cubic nickel (No. 225), [11-2]-oriented open step edge on the (111) face, no reconstruction, monolayer-high
functional: PBEsol
remark: the same calculation in r2SCAN+rVV10 missed its lab check
ratio of step energies (this one's per length to that of the B step (close-packed, with a triangular microfacet)): 1.19
step formation energy per length (extrapolated to an isolated step from terraces 4.9 to 12.2 Å wide): 200.1 meV/Å

cubic platinum (No. 225), {100}-microfaceted close-packed step (A step) on the (111) surface, no reconstruction, monolayer-high
functional: r2SCAN+rVV10 on rescaled PBEsol geometries
remark: this method missed its lab check; run without spin, though a magnetic state lies lower
ratio of step energies (this one's per length to that of the B step (close-packed, with a triangular microfacet)): 1.41
step formation energy per length (extrapolated to an isolated step from terraces 6.4 to 13.6 Å wide): 123.5 meV/Å